DFT-r2SCAN run on Y3Ga5SiO14 (P3, no. 143) finished: occupation n_3p per Si atom = 0.9, centroid of the occupied Si 3p PDOS (E_VBM = 0) = -4.28 eV, occupation n_2p per O atom = 5.0, centroid of the occupied O 2p PDOS (E_VBM = 0) = -2.16 eV
DFT-r2SCAN run on Y2PdPtGa4 (Amm2, no. 38) finished: occupation n_4s per Ga atom = 1.1, occupied Ga 4s band center relative to the Fermi level = -6.78 eV, occupation n_4p per Ga atom = 2.2, occupied Ga 4p band center relative to the Fermi level = -3.02 eV